Calculated properties

ωB97M-V//r2SCAN+rVV10 predicts that the ligand transfer F* + B(OCH3)3 → OCH3* + BF(OCH3)2, which hands OCH3 to a top Ga atom (originally bonded to 3 F and 2 O) on fluorinated β-Ga2O3(010), with 11.6 F per nm² (1.37 nm² cell) (remark: not checked against measurements; the surface is metastable, as it has a lower form) has a ΔE_ads before reaction (negative if bound) of -2.07 eV, an energy of the separated products relative to the separated reactants of -0.16 eV, an E(adsorbed products) − E(separated reactants) of -0.50 eV, a product desorption energy of 0.34 eV and a reaction energy from the separated reactants to the separated products, in the surface's lowest form found of -0.36 eV.
r2SCAN on r2SCAN+rVV10 geometries predicts that Si-doped 2H-MoTe2 (P63/mmc) with 2.08% of Te sites substituted (5.4×10²⁰ cm⁻³) (layered bulk, neutral dopants in a periodic supercell, undoped r2SCAN+rVV10 lattice parameters, without SOC) (remark: not checked against measurements) has a calculated doping-induced band gap change between the host-like band edges of 0.020 eV.